compound	space group	system	method	remark	surface energy σ [J m⁻²]
AgCu	Cmmm	(001) surface, 12.4 Å film	LDA	doubtful: it includes the strain energy of another functional's geometry	1.84